Computed values

Crystal  Case  Functional  Remark  A_iso(⁶⁹Ga) [MHz]  Axial hyperfine coupling constant b of ⁶⁹Ga (with A∥ = a + 2b) [MHz]
gallium(III) nitride  S_N-Fe_Ga associate, charge 0, spin 2, about Cs symmetry, nucleus: Ga with 4 N at 1.91 to 1.97 Å, 3.23 Å from the atom with the most spin, mean of 2 alike  r²SCAN on HSE06 geometries  the isotropic part lacks core polarization; in a test radical the isotropic part was over 25% off the all-electron value  13.1  0.89